Calculated properties

amorphous SiO2 terminated with free OH groups at 1.4 per nm², etch step (*O)Si(OH)3 + H2O(g) + H2O(g) → *OH + H2O(g) + Si(OH)4(g) (H2O breaking the last Si-O back bond, with a second H2O as the proton's relay; once the site has reacted with 2 H2O), initial d(Si-O) = 1.62, 1.62, 1.63, 1.64 Å at the reacting Si, 1.64 Å bond broken, cell area 1.45 nm² by transition-state theory on HSE06-D3(BJ)//r²SCAN+rVV10 with a CCSD(T) cluster correction (remark: r2SCAN+rVV10 missed its lab check on barriers; a higher saddle may lie on the way; one patch of a glass that a learned potential made; one site of one small amorphous model; the products lie above the transition state; the surface is metastable, as it has a lower form) -> log₁₀ of the surface reaction rate constant k (s⁻¹) from the adsorbed state at 25 °C -8.7, log₁₀ of the surface reaction rate constant k (s⁻¹) from the adsorbed state at 250 °C 0.1, log₁₀ of the surface reaction rate constant k (s⁻¹) from the adsorbed state at 600 °C 4.7
hydroxylated rutile SnO2(110), with 4.7 terminal OH and 4.7 bridging OH per nm², reaction OH* + EtOH → OEt* + H2O (surface group's replacement), 1.29 nm² cell by transition-state theory on r²SCAN+rVV10 (remark: not checked against measurements; a lower path may exist; sensitive to the slab's thickness) -> log10 k (s⁻¹) for barrier crossing from the adsorbed state, 100 °C 0.1, log10 k (s⁻¹) for barrier crossing from the adsorbed state, 200 °C 2.9, log10 k (s⁻¹) for barrier crossing from the adsorbed state, 300 °C 4.7, log10 k (s⁻¹) for barrier crossing from the adsorbed state, 400 °C 5.9
Cl/Si0.5Ge0.5(100)-(2×1) at a coverage of one Cl on each dimer atom, etch step (*Si)GeCl3 + *Si-Cl → *Si-*Si + GeCl4(g), where the two that stay were already bonded before the step (GeCl4 leaving, with a neighbour's Cl; once the site has reacted with 2 HCl), at the Ge atom initially coordinated to three Cl at 2.15, 2.15 and 2.15 Å and one Si at 2.43 Å, breaking the 2.43 Å bond, 1.22 nm² supercell by transition-state theory on HSE06-D3(BJ)//r²SCAN+rVV10 with a ωB97M-V cluster correction (remark: r2SCAN+rVV10 missed its lab check on barriers; includes the strain of a crowded layer; one random arrangement of the alloy) -> log₁₀ k at 25 °C (barrier crossing, k in s⁻¹) -22.3, log₁₀ k at 250 °C (barrier crossing, k in s⁻¹) -6.7, log₁₀ k at 600 °C (barrier crossing, k in s⁻¹) 1.7
clean (110) surface of InP, reaction H2S(g) → SH* + H* (dissociative adsorption; SH goes to the In atom and H to the P atom) at two top atoms that face each other across a trough (bare In and bare P), cell area 1.47 nm² by transition-state theory on r²SCAN+rVV10 (remark: this method missed its lab check on barriers) -> log10 k for the surface reaction of the adsorbed reactant (k in s⁻¹, 400 °C) 11.8, log10 k for the surface reaction of the adsorbed reactant (k in s⁻¹, 550 °C) 11.9, log10 k for the surface reaction of the adsorbed reactant (k in s⁻¹, 700 °C) 12.1
GaF3(01-12), fivefold site, ligand transfer F* + BBr3 → Br* + BFBr2, which hands Br to a top Ga atom (originally bonded to 5 F), 2.01 nm² supercell by transition-state theory on ωB97M-V//r²SCAN+rVV10 (remark: r2SCAN+rVV10 missed its lab check on barriers; a lower path may exist; the products lie above the transition state; the saddle may be that of another motion) -> log10 k (k in s⁻¹) at 150 °C, starting from the adsorbed state 11.6, log10 k (k in s⁻¹) at 250 °C, starting from the adsorbed state 11.9, log10 k (k in s⁻¹) at 350 °C, starting from the adsorbed state 12.0
bare TiN(100), reaction AlMe2(OiPr) → AlMe(OiPr)* + Me* (dissociative adsorption), 1.16 nm² cell by transition-state theory on r²SCAN+rVV10 (remark: this method missed its lab check on barriers; its electronic state is in doubt) -> log10 k (s⁻¹) for barrier crossing from the adsorbed state, 100 °C -13.5, log10 k (s⁻¹) for barrier crossing from the adsorbed state, 200 °C -7.8, log10 k (s⁻¹) for barrier crossing from the adsorbed state, 300 °C -4.1, log10 k (s⁻¹) for barrier crossing from the adsorbed state, 400 °C -1.5
otherwise H-covered Si0.25Ge0.75(001)-2×1, reaction Cl* + H* → HCl(g) (recombinative desorption) at neighbouring atoms of two dimers in one row (Si-Cl and Si-H), 2.51 nm² cell by transition-state theory on RPBE//r²SCAN+rVV10 (remark: r2SCAN+rVV10 missed its lab check on barriers; a lower path may exist; one random arrangement of the alloy; the products lie above the transition state) -> log10 k (k in s⁻¹) at 300 °C -9.6, log10 k (k in s⁻¹) at 400 °C -6.1, log10 k (k in s⁻¹) at 500 °C -3.5
clean Cu(111), reaction BH3 → BH2* + H* (dissociative adsorption), 0.88 nm² supercell by transition-state theory on rev-vdW-DF2//r²SCAN+rVV10 (remark: r2SCAN+rVV10 missed its lab check on barriers) -> log10 k (s⁻¹) for barrier crossing from the adsorbed state, 100 °C 6.0, log10 k (s⁻¹) for barrier crossing from the adsorbed state, 200 °C 7.6, log10 k (s⁻¹) for barrier crossing from the adsorbed state, 300 °C 8.6, log10 k (s⁻¹) for barrier crossing from the adsorbed state, 400 °C 9.3
SnF4(001), ligand transfer F* + AlCl2(CH3) → Cl* + AlFCl(CH3), which hands Cl to a top Sn atom (originally bonded to 6 F), 1.65 nm² supercell by transition-state theory on ωB97M-V//r²SCAN+rVV10 (remark: r2SCAN+rVV10 missed its lab check on barriers; a higher saddle may lie on the way; the products lie above the transition state) -> log10 k (k in s⁻¹) at 150 °C, starting from the adsorbed state 9.4, log10 k (k in s⁻¹) at 250 °C, starting from the adsorbed state 10.0, log10 k (k in s⁻¹) at 350 °C, starting from the adsorbed state 10.4
hydroxylated α-Al2O3(0001), with 15.3 bridging OH per nm², reaction O-H* + GeCl4 → O-GeCl3* + HCl (first ligand exchange), 1.37 nm² cell by transition-state theory on r²SCAN+rVV10 (remark: this method missed its lab check on barriers) -> log10 k for the surface reaction of the adsorbed reactant (k in s⁻¹, 300 °C) 7.3, log10 k for the surface reaction of the adsorbed reactant (k in s⁻¹, 400 °C) 8.0
H:Si(100)-2×1 with both atoms of every dimer singly terminated, reaction Si-H* + SiH3(NiPr2) → Si-NiPr2* + SiH4 (ligand's swap with surface hydrogen), cell area 1.18 nm² by transition-state theory on HSE06-D3(BJ)//r²SCAN+rVV10 (remark: not checked against measurements; a higher saddle may lie on the way) -> log10 k for the surface reaction of the adsorbed reactant (k in s⁻¹, 100 °C) -9.3, log10 k for the surface reaction of the adsorbed reactant (k in s⁻¹, 200 °C) -4.8, log10 k for the surface reaction of the adsorbed reactant (k in s⁻¹, 300 °C) -1.8, log10 k for the surface reaction of the adsorbed reactant (k in s⁻¹, 400 °C) 0.3
Ge(001)-(2×1), bare except at the reaction site, reaction CH2CH(CH3)2* → H* + CH2C(CH3)2(g) (β-hydride elimination; the group's β H atom goes to a surface Ge atom that is two bonds from its site) at the two atoms of one dimer (Ge-CH2CH(CH3)2 and Ge-H), 2.56 nm² supercell by transition-state theory on RPBE//r²SCAN+rVV10 (remark: not checked against measurements) -> log10 k (k in s⁻¹) at 300 °C 2.6, log10 k (k in s⁻¹) at 400 °C 4.2, log10 k (k in s⁻¹) at 500 °C 5.4
bare GaP(110) surface, reaction Te (adatom) + P (top layer) → Te (top layer) + P (adatom) (an adatom's exchange into the top layer), 1.25 nm² supercell by transition-state theory on rev-vdW-DF2//r²SCAN+rVV10 (remark: not checked against measurements) -> log10 k (k in s⁻¹) at 400 °C 6.2, log10 k (k in s⁻¹) at 550 °C 7.4, log10 k (k in s⁻¹) at 700 °C 8.3
bare rutile TiO2(110), reaction ZnEt2 → ZnEt* + Et* (dissociative adsorption), 1.15 nm² supercell by transition-state theory on HSE06-D3(BJ)//r²SCAN+rVV10 (remark: r2SCAN+rVV10 missed its lab check on barriers; sensitive to the slab's thickness) -> log10 k (s⁻¹) for barrier crossing from the adsorbed state, 100 °C 9.4, log10 k (s⁻¹) for barrier crossing from the adsorbed state, 200 °C 10.0, log10 k (s⁻¹) for barrier crossing from the adsorbed state, 300 °C 10.5, log10 k (s⁻¹) for barrier crossing from the adsorbed state, 400 °C 10.8
InF3(01-12), ligand transfer F* + AlCl(CH3)2 → Cl* + AlF(CH3)2, which hands Cl to a top In atom (originally bonded to 6 F; already with 1 Cl in place of as many F), 1.17 nm² supercell by transition-state theory on rev-vdW-DF2//r²SCAN+rVV10 (remark: r2SCAN+rVV10 missed its lab check on barriers; a barrierless path may exist; a higher saddle may lie on the way; a lower path may exist; other bonds change too; the barrier may be largely the molecule's release from another site; the products lie above the transition state) -> log10 k (k in s⁻¹) at 150 °C, starting from the adsorbed state -2.1, log10 k (k in s⁻¹) at 250 °C, starting from the adsorbed state 0.7, log10 k (k in s⁻¹) at 350 °C, starting from the adsorbed state 2.6
β-ZrF4(100) plus one ZrF4 formula unit, ligand transfer F* + AlCl3 → Cl* + AlFCl2, which hands Cl to the added Zr atom (originally bonded to 6 F), 1.54 nm² supercell by transition-state theory on HSE06-D3(BJ)//r²SCAN+rVV10 (remark: r2SCAN+rVV10 missed its lab check on barriers; a lower path may exist; the products lie above the transition state) -> log10 k (k in s⁻¹) at 150 °C, starting from the adsorbed state 1.9, log10 k (k in s⁻¹) at 250 °C, starting from the adsorbed state 3.7, log10 k (k in s⁻¹) at 350 °C, starting from the adsorbed state 5.0
amorphous InGaZnO4 with 6.9 OH per nm², reaction O-SiCl3* + H2O → O-SiCl2(OH)* + HCl (co-reactant's ligand exchange; following O-H* + SiCl4 → O-SiCl3* + HCl; the grafted Si is bonded to one O of the surface), 1.16 nm² cell by transition-state theory on RPBE//r²SCAN+rVV10 (remark: r2SCAN+rVV10 missed its lab check on barriers; a lower path may exist; one patch of a glass that a learned potential made) -> log10 k (s⁻¹) for barrier crossing from the adsorbed state, 300 °C 1.3, log10 k (s⁻¹) for barrier crossing from the adsorbed state, 400 °C 2.9
OH-capped 4H-SiC(0001), one OH per top-layer Si atom, reaction O-H* + WF6 → O-WF5* + HF (first ligand exchange), 0.98 nm² supercell by transition-state theory on HSE06-D3(BJ)//r²SCAN+rVV10 with a ωB97M-V cluster correction (remark: r2SCAN+rVV10 missed its lab check on barriers; a lower path may exist; on the hexagonally stacked one of this polytype's two terraces) -> log10 k (s⁻¹) for barrier crossing from the adsorbed state, 300 °C 2.9, log10 k (s⁻¹) for barrier crossing from the adsorbed state, 400 °C 4.0
otherwise clean InN(11-20) surface, reaction OH* → O* + H* (decomposition of an adsorbed fragment; the group's H moves to a surface N atom that is three or more bonds from its site, and its O atom bonds to a surface In atom that is two bonds from its site) at two bonded surface atoms (In-OH and N-H), 1.40 nm² supercell by transition-state theory on r²SCAN+rVV10 (remark: this method missed its lab check on barriers; the reference surface relaxed to a lower form) -> log10 k (k in s⁻¹) at 400 °C 7.5, log10 k (k in s⁻¹) at 550 °C 8.3, log10 k (k in s⁻¹) at 700 °C 8.9
clean W(110), reaction W(CO)5* → W(CO)4* + CO* (further dissociation; following W(CO)6 → W(CO)5* + CO*; the grafted W is bonded to four W of the surface), 1.13 nm² supercell by transition-state theory on rev-vdW-DF2//r²SCAN+rVV10 (remark: not checked against measurements) -> log10 of the rate constant in s⁻¹ from the start of the path at 100 °C 9.3, log10 of the rate constant in s⁻¹ from the start of the path at 200 °C 10.1, log10 of the rate constant in s⁻¹ from the start of the path at 300 °C 10.6, log10 of the rate constant in s⁻¹ from the start of the path at 400 °C 10.9
clean Nb(110), reaction N2H4 → NH2* + NH2* (dissociative adsorption), 1.23 nm² supercell by transition-state theory on r²SCAN+rVV10 (remark: this method missed its lab check on barriers) -> log10 k (s⁻¹) for barrier crossing from the adsorbed state, 100 °C 10.7, log10 k (s⁻¹) for barrier crossing from the adsorbed state, 200 °C 11.2, log10 k (s⁻¹) for barrier crossing from the adsorbed state, 300 °C 11.5, log10 k (s⁻¹) for barrier crossing from the adsorbed state, 400 °C 11.7
otherwise clean InAs(110) surface, reaction Cl* + H* → HCl(g) (recombinative desorption) at two top atoms that face each other across a trough (In-Cl and As-H), 1.57 nm² supercell by transition-state theory on HSE06-D3(BJ)//r²SCAN+rVV10 (remark: r2SCAN+rVV10 missed its lab check on barriers; the products lie above the transition state) -> log10 k (k in s⁻¹) at 400 °C 8.9, log10 k (k in s⁻¹) at 550 °C 9.5, log10 k (k in s⁻¹) at 700 °C 10.0
clean Pd(111), reaction WCl5 → WCl4* + Cl* (dissociative adsorption), 1.05 nm² supercell by transition-state theory on RPBE//r²SCAN+rVV10 (remark: r2SCAN+rVV10 missed its lab check on barriers; its electronic state is in doubt) -> log10 k (s⁻¹) for barrier crossing from the adsorbed state, 100 °C 10.7, log10 k (s⁻¹) for barrier crossing from the adsorbed state, 200 °C 11.2, log10 k (s⁻¹) for barrier crossing from the adsorbed state, 300 °C 11.5, log10 k (s⁻¹) for barrier crossing from the adsorbed state, 400 °C 11.7
clean Rh(111), reaction WF5* → WF4* + F* (further dissociation; following WF6 → WF5* + F*; the grafted W is bonded to three Rh of the surface), 0.99 nm² supercell by transition-state theory on rev-vdW-DF2//r²SCAN+rVV10 (remark: not checked against measurements; its electronic state is in doubt; r2SCAN+rVV10's magnetism here may be an artefact) -> log10 k (k in s⁻¹) at 100 °C 6.8, log10 k (k in s⁻¹) at 200 °C 8.0, log10 k (k in s⁻¹) at 300 °C 8.8, log10 k (k in s⁻¹) at 400 °C 9.4
hydroxylated m-HfO2(-111) surface with 2.3 nm⁻² terminal and 2.3 nm⁻² bridging OH, reaction O-H* + SiH(NMe2)3 → O-SiH(NMe2)2* + HNMe2 (first ligand exchange), cell area 1.31 nm² by transition-state theory on r²SCAN+rVV10 (remark: this method missed its lab check on barriers; a higher saddle may lie on the way) -> log10 k for the surface reaction of the adsorbed reactant (k in s⁻¹, 100 °C) 6.5, log10 k for the surface reaction of the adsorbed reactant (k in s⁻¹, 200 °C) 7.7, log10 k for the surface reaction of the adsorbed reactant (k in s⁻¹, 300 °C) 8.5, log10 k for the surface reaction of the adsorbed reactant (k in s⁻¹, 400 °C) 9.0
otherwise clean GaAs(001) c(4×4)α, reaction CH3* + H* → CH4(g) (recombinative desorption) at the two atoms of one dimer (Ga-CH3 and As-H), middle dimer in its block, cell area 1.28 nm² by transition-state theory on rev-vdW-DF2//r²SCAN+rVV10 (remark: r2SCAN+rVV10 missed its lab check on barriers; the surface rearranged as it relaxed) -> log10 k (k in s⁻¹) at 400 °C 3.1, log10 k (k in s⁻¹) at 550 °C 4.9, log10 k (k in s⁻¹) at 700 °C 6.2
monoclinic ZrO2(001) bearing 7.5 bridging OH per nm² (hydroxylated), reaction O-AlMeCl* + H2O → O-AlCl(OH)* + CH4 (co-reactant's ligand exchange; following O-H* + AlMe2Cl → O-AlMeCl* + CH4; the grafted Al is bonded to two O and one OH of the surface), cell area 1.07 nm² by transition-state theory on rev-vdW-DF2//r²SCAN+rVV10 (remark: r2SCAN+rVV10 missed its lab check on barriers; a higher saddle may lie on the way; the barrier may be largely the molecule's release from another site) -> log10 k for the surface reaction of the adsorbed reactant (k in s⁻¹, 400 °C) 5.7
(0001) surface of β-Si3N4 covered with NH2 (6.0 nm⁻²) and NH (6.0 nm⁻²), reaction N-Zr(C5H5)(NH2)(NMe2)* + NH3 → N-Zr(C5H5)(NH2)2* + HNMe2 (co-reactant's ligand exchange; following N-H* + ZrCp(NMe2)3 → N-Zr(C5H5)(NMe2)2* + HNMe2 and then N-Zr(C5H5)(NMe2)2* + NH3 → N-Zr(C5H5)(NH2)(NMe2)* + HNMe2; the grafted Zr is bonded to one NH of the surface), cell area 1.50 nm² by transition-state theory on r²SCAN+rVV10 (remark: this method missed its lab check on barriers) -> log10 k for the surface reaction of the adsorbed reactant (k in s⁻¹, 300 °C) 5.4, log10 k for the surface reaction of the adsorbed reactant (k in s⁻¹, 400 °C) 6.5
bixbyite Y2O3(111) with a bridging hydroxyl coverage of 3.1 OH/nm², reaction O-H* + Y(MeCp)3 → O-Y(MeCp)2* + MeCpH (first ligand exchange), 1.94 nm² supercell by transition-state theory on ωB97M-V//r²SCAN+rVV10 (remark: r2SCAN+rVV10 missed its lab check on barriers; a higher saddle may lie on the way; the products lie above the transition state) -> log10 k (s⁻¹) for barrier crossing from the adsorbed state, 100 °C -3.9, log10 k (s⁻¹) for barrier crossing from the adsorbed state, 200 °C -0.3, log10 k (s⁻¹) for barrier crossing from the adsorbed state, 300 °C 2.1, log10 k (s⁻¹) for barrier crossing from the adsorbed state, 400 °C 3.7
non-crystalline Si2N2O with functional groups at areal densities of 1.7 nm⁻² (NH2), 3.4 nm⁻² (OH) and 3.4 nm⁻² (NH), etch step (*NH)2(*O)Si(OH) + H2O(g) + H2O(g) → (*NH)(*O)Si(OH)2 + *NH2 + H2O(g) (H2O breaking the Si-N back bond, with a second H2O as the proton's relay), site: Si, initial bonds: O 1.62 Å, O 1.66 Å, N 1.70 Å, N 1.73 Å, bond broken: 1.73 Å, cell area: 1.18 nm² by transition-state theory on r²SCAN+rVV10 (remark: this method missed its lab check on barriers; its edge-sharing tetrahedra may be unusually reactive; one patch of a glass that a learned potential made; one site of one small amorphous model; the surface is metastable, as it has a lower form) -> log₁₀ of the surface reaction rate constant k (s⁻¹) from the adsorbed state at 25 °C -10.1, log₁₀ of the surface reaction rate constant k (s⁻¹) from the adsorbed state at 250 °C -1.1, log₁₀ of the surface reaction rate constant k (s⁻¹) from the adsorbed state at 600 °C 3.5
clean Ni(111), reaction N2H4 → NH2* + NH2* (dissociative adsorption), 0.83 nm² supercell by transition-state theory on RPBE//r²SCAN+rVV10 (remark: r2SCAN+rVV10 missed its lab check on barriers) -> log10 k (s⁻¹) for barrier crossing from the adsorbed state, 100 °C 7.8, log10 k (s⁻¹) for barrier crossing from the adsorbed state, 200 °C 8.9, log10 k (s⁻¹) for barrier crossing from the adsorbed state, 300 °C 9.7, log10 k (s⁻¹) for barrier crossing from the adsorbed state, 400 °C 10.2
clean In2O3(111) slab with the bixbyite structure, ligand transfer O* + TaF5 → O-TaF4* + F*, which hands F to a top In atom (originally bonded to 5 O), 1.78 nm² supercell by transition-state theory on ωB97M-V//r²SCAN+rVV10 (remark: not checked against measurements; a higher saddle may lie on the way; the barrier may be largely the molecule's release from another site; the ligand ends on another atom) -> log10 k (k in s⁻¹) at 150 °C, starting from the adsorbed state -1.2, log10 k (k in s⁻¹) at 250 °C, starting from the adsorbed state 1.7, log10 k (k in s⁻¹) at 350 °C, starting from the adsorbed state 3.6